Q: What does DFT (r2SCAN) give for NbAu in P4/mmm, no. 123?
A: The lattice constant a is 2.878 Å, the lattice constant c is 4.191 Å, the calculated density is 13.86 g/cm3, the mean distance to the closest neighbouring atom is 2.878 Å and the closest atom–atom distance is 2.878 Å.

Q: What does DFT (r2SCAN) give for Si substituting for Sb in In3SbS6 in P21/m (1 in 4)?
A: The lattice constant a is 10.76 Å, the length of lattice vector b is 3.875 Å, the lattice constant c is 12.69 Å and the atomic volume change ΔΩ/Ω0 is 0.437 %.

Q: What does DFT (r2SCAN) give for a substitutional mercury impurity at the indium site (site 2 of 4) in In4Ga2AsSb5 in P3m1, no. 156 (substitution level 1/12)?
A: The lattice constant a is 4.448 Å, the lattice constant c is 22.26 Å, the ⟨dNN⟩ (dopant site, 4-fold coordination) is 2.765 Å and the atomic volume change ΔΩ/Ω0 is -0.734 %.

Q: What does DFT (r2SCAN) give for a substitutional tungsten impurity at the zirconium site in Co2ZrSi2 in I4/mmm, no. 139 (substitution level 1/5)?
A: The lattice constant a is 3.678 Å, the lattice constant c is 9.628 Å, the ⟨dNN⟩ (dopant site, 16-fold coordination) is 2.926 Å and the atomic volume change ΔΩ/Ω0 is -1.957 %.

Q: What does DFT (r2SCAN) give for Hf3Zr2N5 in Cm, no. 8?
A: The lattice constant a is 6.021 Å, the length of lattice vector b is 3.480 Å and the lattice constant c is 14.34 Å.

Task: estimate the DFT (r2SCAN) result for a substitutional tin impurity at the indium site in InAl5Sb6 in P3m1, no. 156 (substitution level 1/4).
Answer: lattice constant a 4.410 Å, lattice constant c 21.73 Å, ⟨dNN⟩ (dopant site, 4-fold coordination) 2.869 Å and atomic volume change ΔΩ/Ω0 0.421 %

Task: estimate the DFT (r2SCAN) result for CdGePAs in Cc, no. 9.
Answer: lattice constant a 8.303 Å, length of lattice vector b 8.310 Å and lattice constant c 6.867 Å

Task: estimate the DFT (r2SCAN) result for a substitutional silicon impurity at the indium site in Mg4In3 in P63/m, no. 176 (doped with 5.56% silicon).
Answer: lattice constant a 8.488 Å, lattice constant c 5.197 Å, ⟨dNN⟩ (dopant site, 12-fold coordination) 3.125 Å and atomic volume change ΔΩ/Ω0 -0.358 %

Q: What does DFT (r2SCAN) give for Sc2RuCo in P4/mmm, no. 123?
A: The lattice constant a is 3.157 Å and the lattice constant c is 6.267 Å.

Task: estimate the r2SCAN+D3(BJ) result for TaNi2S3 in P21/m, no. 11.
Answer: lattice constant a 6.482 Å, length of lattice vector b 3.451 Å, lattice constant c 9.187 Å, calculated density 6.483 g/cm3, mean distance to the closest neighbouring atom 2.251 Å and interaxial angle β in the conventional cell 100.4 °

Q: What does hybrid DFT (HSE06) give for Cu substituting for Ag in MgAg2SiSe4 in I-42m (25% Cu)?
A: The lattice constant a is 5.772 Å, the lattice constant c is 11.76 Å, the ⟨dNN⟩ (dopant site, 4-fold coordination) is 2.471 Å and the atomic volume change ΔΩ/Ω0 is -3.144 %.

Q: What does r2SCAN+rVV10 give for W4Se3Te5 in P3m1?
A: The lattice constant a is 3.446 Å and the lattice constant c is 27.60 Å.

Q: What does DFT (r2SCAN) give for a substitutional titanium impurity at the tantalum site in TaMo3 in P4/nmm, no. 129 (substitution level 1/8)?
A: The lattice constant a is 3.173 Å, the lattice constant c is 12.79 Å, the ⟨dNN⟩ (dopant site, 8-fold coordination) is 2.780 Å and the atomic volume change ΔΩ/Ω0 is -0.417 %.

Q: What does r2SCAN+D3(BJ) give for SnPt2Se6 in P-31m, no. 162?
A: The lattice constant a is 6.467 Å, the lattice constant c is 5.948 Å, the calculated density is 7.576 g/cm3, the mean distance to the closest neighbouring atom is 2.535 Å and the average distance between Pt and its 6 nearest neighbours is 2.516 Å.

Q: What does DFT (r2SCAN) give for a substitutional selenium impurity at the tellurium site in Y4As3Te in Pmmm, no. 47 (substitution level 1/4)?
A: The lattice constant a is 4.150 Å, the length of lattice vector b is 5.883 Å, the lattice constant c is 8.352 Å, the ⟨dNN⟩ (dopant site, 6-fold coordination) is 2.959 Å and the atomic volume change ΔΩ/Ω0 is -1.281 %.

Task: estimate the DFT (r2SCAN) result for Sc5PtAu4 in P4/mmm, no. 123.
Answer: lattice constant a 3.387 Å, lattice constant c 16.60 Å, calculated density 10.53 g/cm3, mean distance to the closest neighbouring atom 2.901 Å and closest atom–atom distance 2.861 Å

Q: What does DFT (r2SCAN) give for a substitutional molybdenum impurity at the zinc site in chalcopyrite-type ZnGeP2 (substitution level 1/8)?
A: The lattice constant a is 5.446 Å, the lattice constant c is 10.77 Å, the ⟨dNN⟩ (dopant site, 4-fold coordination) is 2.325 Å and the atomic volume change ΔΩ/Ω0 is 0.494 %.

Task: estimate the DFT (r2SCAN) result for a substitutional hafnium impurity at the calcium site in CaY2InN in P4/mmm, no. 123 (doped with 25% hafnium).
Answer: lattice constant a 4.807 Å, lattice constant c 4.765 Å, ⟨dNN⟩ (dopant site, 2-fold coordination) 2.189 Å and atomic volume change ΔΩ/Ω0 -2.492 %

Task: estimate the DFT (r2SCAN) result for Cs5AgO2Te in P4/mmm, no. 123.
Answer: lattice constant a 5.983 Å, lattice constant c 9.923 Å, calculated density 4.357 g/cm3, mean distance to the closest neighbouring atom 2.778 Å and average distance between Ag and its 2 nearest neighbours 2.013 Å

Task: estimate the DFT (r2SCAN) result for a substitutional copper impurity at the iron site in Li2FeBr4 in Cmmm, no. 65 (substitution level 1/4).
Answer: lattice constant a 7.814 Å, length of lattice vector b 10.72 Å, lattice constant c 3.872 Å, ⟨dNN⟩ (dopant site, 6-fold coordination) 2.652 Å and atomic volume change ΔΩ/Ω0 -0.379 %

Q: What does DFT (r2SCAN) give for Si substituting for C (site 1 of 2) in Ti5C3P2 in R-3m (1 in 12)?
A: The lattice constant a is 3.212 Å, the lattice constant c is 41.69 Å, the ⟨dNN⟩ (dopant site, 6-fold coordination) is 2.347 Å and the atomic volume change ΔΩ/Ω0 is 2.689 %.

Q: What does r2SCAN+rVV10 give for WMoO6 in Pm?
A: The lattice constant a is 3.832 Å, the length of lattice vector b is 3.721 Å, the lattice constant c is 7.078 Å, the calculated density is 6.366 g/cm3, the mean distance to the closest neighbouring atom is 1.776 Å and the interaxial angle β in the conventional cell is 103.8 °.

Q: What does DFT (r2SCAN) give for a substitutional lithium impurity at the phosphorus site (site 1 of 2) in orthorhombic CdP2 (substitution level 1/16)?
A: The lattice constant a is 10.03 Å, the length of lattice vector b is 5.401 Å, the lattice constant c is 5.215 Å, the ⟨dNN⟩ (dopant site, 2-fold coordination) is 2.356 Å and the atomic volume change ΔΩ/Ω0 is 0.587 %.

Q: What does r2SCAN+D3(BJ) give for a substitutional silicon impurity at the arsenic site (6-fold site) in As2SSe2 in C2/m, no. 12 (substitution level 1/12) (remark: doubtful)?
A: The lattice constant a is 13.58 Å.

Task: estimate the DFT (r2SCAN) result for a substitutional platinum impurity at the nickel site in Li2NiO6I in R3, no. 146 (substitution level 1/4).
Answer: lattice constant a 5.037 Å, lattice constant c 13.26 Å, ⟨dNN⟩ (dopant site, 6-fold coordination) 2.004 Å and atomic volume change ΔΩ/Ω0 2.554 %

Q: What does DFT (r2SCAN) give for a substitutional phosphorus impurity at the silicon site (site 4 of 5) in Sn7Si5 in Pm, no. 6 (substitution level 1/10)?
A: The lattice constant a is 7.516 Å, the length of lattice vector b is 4.316 Å, the lattice constant c is 10.52 Å, the ⟨dNN⟩ (dopant site, 4-fold coordination) is 2.591 Å and the atomic volume change ΔΩ/Ω0 is 0.370 %.

Task: estimate the DFT (r2SCAN) result for Ta4Cu3 in P6/mmm, no. 191.
Answer: lattice constant a 4.925 Å, lattice constant c 5.045 Å, calculated density 14.33 g/cm3, mean distance to the closest neighbouring atom 2.567 Å and average distance between Ta and its 14 nearest neighbours 2.918 Å

Q: What does hybrid DFT (HSE06) give for a substitutional ruthenium impurity at the germanium site in chalcopyrite CdGeAs2 in I-42d, no. 122 (doped with 10% ruthenium)?
A: The lattice constant a is 5.966 Å, the lattice constant c is 11.33 Å, the ⟨dNN⟩ (dopant site, 4-fold coordination) is 2.352 Å and the atomic volume change ΔΩ/Ω0 is -0.505 %.

Q: What does DFT (r2SCAN) give for Ta substituting for Ti (site 2 of 3) in Na2Ti6O13 in P-1 (1 in 12)?
A: The lattice constant a is 3.736 Å, the length of lattice vector b is 7.802 Å, the lattice constant c is 9.267 Å, the ⟨dNN⟩ (dopant site, 6-fold coordination) is 2.005 Å and the atomic volume change ΔΩ/Ω0 is 1.286 %.

Q: What does DFT (r2SCAN) give for TiNi2Al in Fm-3m?
A: The lattice constant a is 5.847 Å, the calculated density is 6.387 g/cm3, the mean distance to the closest neighbouring atom is 2.532 Å and the closest atom–atom distance is 2.532 Å.
Experiment gives it a = 5.85 Å (L2_1 (Heusler)) and a density of 6.38 g/cm³ (DO3).

Q: What does DFT (r2SCAN) give for ScAg5 in P4/mmm, no. 123?
A: The lattice constant a is 3.458 Å and the lattice constant c is 9.090 Å.

Q: What does DFT (r2SCAN) give for Mg substituting for Ga (site 2 of 3) in Ga2AlSb3 in Pmm2 (6.25% Mg)?
A: The lattice constant a is 4.346 Å, the length of lattice vector b is 13.09 Å, the lattice constant c is 6.163 Å, the ⟨dNN⟩ (dopant site, 4-fold coordination) is 2.751 Å and the atomic volume change ΔΩ/Ω0 is 0.545 %.